DFT results

gamma-glycine (C<sub>2</sub>H<sub>5</sub>NO<sub>2</sub>), under 2 GPa pressure
functional: r²SCAN+D3(BJ)
CBM effective mass: 2.07 mₑ

LiNGeO (R-3, no. 148)
functional: r²SCAN
CBM effective mass: 0.81 mₑ

YZn<sub>2</sub>SbO<sub>6</sub> (R3, no. 146)
functional: TASK
CBM effective mass: 0.38 mₑ

Cu4ScInAl2S4Se4 (C2), +1% biaxial strain in the (100) plane
functional: GGA-PBEsol
CBM effective mass: 0.15 mₑ

LuRhH<sub>6</sub> (R-3m, no. 166)
functional: r²SCAN
CBM effective mass: 0.50 mₑ

urea (CH<sub>4</sub>N<sub>2</sub>O) (P-42<sub>1</sub>m, no. 113), under 3 GPa pressure
functional: r²SCAN+D3(BJ)
CBM effective mass: 0.75 mₑ

C<sub>4</sub>H<sub>4</sub>FN<sub>3</sub>O (P2<sub>1</sub>/c, no. 14), under 2 GPa pressure
functional: rVV10
CBM effective mass: 3.28 mₑ

C<sub>10</sub>H<sub>10</sub>O<sub>2</sub>S<sub>2</sub> (C2/c, no. 15), biaxial ε<sub>∥</sub> = -1.5%, (010) plane
functional: r²SCAN+D3(BJ)
CBM effective mass: 2.50 mₑ

Hf2ZrSnS8 (P1)
functional: rev-vdW-DF2
remark: doubtful: the gap is so narrow that the bands may be inverted
CBM effective mass: 0.43 mₑ

SiCl2F3I (Cmce), at 0.5 GPa
functional: r²SCAN+D4+SOC
CBM effective mass: 1.69 mₑ

C<sub>28</sub>H<sub>24</sub>N<sub>2</sub>O<sub>4</sub>S<sub>4</sub> (P-1, no. 2), under 2 GPa pressure
functional: r²SCAN+rVV10
remark: doubtful: the cell isn't fully relaxed
CBM effective mass: 1.65 mₑ

Zn<sub>2</sub>Si<sub>2</sub>P<sub>3</sub>Sb (C2, no. 5)
functional: mTASK
remark: doubtful
CBM effective mass: 0.41 mₑ

MgLa<sub>2</sub>GeO<sub>6</sub> (R-3, no. 148), biaxial ε<sub>∥</sub> = -3%, (0001) plane
functional: mBJ
remark: doubtful
CBM effective mass: 1.90 mₑ

NaLiGeTeO<sub>6</sub> (R3, no. 146), at the lattice parameters of NaLiTiTeO<sub>6</sub>
functional: GGA-PBEsol
CBM effective mass: 0.46 mₑ

Bi<sub>2</sub>Se<sub>3</sub> (bismuth selenide) (P31c, no. 159), (10-10) plane strained biaxially by +2%, remaining dimensions unchanged
functional: r²SCAN+rVV10
CBM effective mass: 0.27 mₑ
measured: unstrained Bi2Se3 (R-3m): electron mass 0.16 m_e (density-of-states, from transport, extrapolated to band edge)

BaSrPb<sub>2</sub>Te<sub>4</sub> (P2/m, no. 10)
functional: WC
CBM effective mass: 0.19 mₑ

Ba2OTe (P4/nmm), -1% biaxial strain in the (001) plane
functional: GAM
CBM effective mass: 0.41 mₑ

Ba<sub>2</sub>LaSbO<sub>6</sub> (R-3, no. 148)
functional: rSCAN
CBM effective mass: 0.66 mₑ

Ba<sub>3</sub>CaHf<sub>2</sub>O<sub>8</sub> (P-3m1, no. 164)
functional: HLE17
CBM effective mass: 0.54 mₑ

tellurite (tellurium dioxide), under uniaxial strain of +1.6% in the [001] direction, other dimensions fixed
functional: r²SCAN+D3(BJ)
CBM effective mass: 0.53 mₑ

Cd<sub>2</sub>HgZnS<sub>4</sub> (Cm, no. 8)
functional: GLLB-SC
CBM effective mass: 0.14 mₑ

C<sub>2</sub>N<sub>2</sub>Te<sub>3</sub> (Pnma, no. 62)
functional: PBEsol+D3(BJ)
CBM effective mass: 0.60 mₑ

Na<sub>2</sub>CAs<sub>2</sub> (I4/mmm, no. 139)
functional: GGA-PBEsol
remark: doubtful
CBM effective mass: 0.40 mₑ

KYHfTiO6 (F-43m), at 2 GPa
functional: HSE06
CBM effective mass: 0.50 mₑ